DFT results

PBEsol on HSE06 geometries run on SiO2/Si(110) interface, Si dangling bond (backed by three O) with added Cl (charge 0; 4.6 Å into the amorphous SiO2 from the interface; nearest its centre are Cl at 1.0 Å, Si at 1.0 Å and O at 2.1 Å) in a stack (remark: atoms' shifts narrowly missed their lab check; one small model of the interface) finished: change in initial-state O 1s binding energy caused by the defect at one atom 3.9 Å from its centre = -0.02 eV, change in initial-state Si 2p binding energy caused by the defect at one atom 4.0 Å from its centre = 0.01 eV, change in initial-state O 1s binding energy caused by the defect at one atom 4.1 Å from its centre = -0.02 eV, change in initial-state O 1s binding energy caused by the defect at one atom 4.2 Å from its centre = 0.02 eV, change in initial-state O 1s binding energy caused by the defect at one atom 4.4 Å from its centre = 0.03 eV, change in initial-state Si 2p binding energy caused by the defect at one atom 4.7 Å from its centre = -0.07 eV
PBEsol on HSE06 geometries run on all-amorphous HfO2-on-InGaZn4O7 stack, O vacancy with added F (charge +1; 1.8 Å into the amorphous HfO2 from the interface; nearest its centre are F at 0.0 Å, Hf at 2.2 Å and Hf at 2.2 Å) in a stack (remark: atoms' shifts narrowly missed their lab check; one small model of the interface) finished: initial-state contribution to the defect-induced O 1s binding-energy shift ΔE_B of an individual atom 2.6 Å from the defect center (algebraically higher of 2 distinct shifts at that distance) = 0.26 eV, change in initial-state Ga 2p binding energy caused by the defect at one atom 2.7 Å from its centre = 0.20 eV, change in initial-state O 1s binding energy caused by the defect at one atom 2.7 Å from its centre = 0.12 eV, change in initial-state O 1s binding energy caused by the defect at one atom 2.9 Å from its centre = 0.02 eV, change in initial-state O 1s binding energy caused by the defect at one atom 3.1 Å from its centre = 0.13 eV, change in initial-state Zn 2p binding energy caused by the defect at one atom 3.1 Å from its centre = 0.21 eV
PBEsol on HSE06 geometries run on slab of GaN with SiO2-covered polar faces, O vacancy (charge 0; 4.1 Å into the amorphous SiO2 from the interface at the N face (000-1) of GaN; nearest its centre are Si at 1.2 Å, Si at 1.5 Å and O at 2.1 Å) in a stack (remark: atoms' shifts narrowly missed their lab check; one small model of the interface) finished: initial-state contribution to the defect-induced O 1s binding-energy shift ΔE_B of an individual atom 2.6 Å from the defect center (algebraically higher of 2 distinct shifts at that distance) = 0.03 eV, change in initial-state O 1s binding energy caused by the defect at one atom 2.8 Å from its centre = 0.10 eV, change in initial-state Si 2p binding energy caused by the defect at one atom 3.2 Å from its centre = 0.06 eV, change in initial-state Si 2p binding energy caused by the defect at one atom 3.3 Å from its centre = -0.04 eV, change in initial-state Si 2p binding energy caused by the defect at one atom 3.5 Å from its centre = 0.05 eV, change in initial-state O 1s binding energy caused by the defect at one atom 3.5 Å from its centre = -0.04 eV